Simulation summary

the reaction Mo((CH3)3CN)(NH3)* → Mo((CH3)3CN)* + NH3* on Mo/N-terminated β-Mo2N(001) was studied in rev-vdW-DF2, where its d(Mo–N) at the transition state for the bond being cleaved equals 2.67 Å, its abs(ν_imag) at the TS, rigid slab equals 175 cm-1, its Bader charge on the adsorbate in the transition state (net) equals -0.26 e and its ZPE difference between transition state and initial state equals -0.06 eV. surface reaction Mo((CH3)3CN)Cl2* = MoCl2* + (CH3)3CN* at Mo(110) was studied in rev-vdW-DF2, where its d(Mo–N) at the transition state for the bond being cleaved equals 2.77 Å, its abs(ν_imag) at the TS, rigid slab equals 31 cm-1, its Bader charge on the adsorbate in the transition state (net) equals -1.56 e and its ZPE difference between transition state and initial state equals -0.01 eV.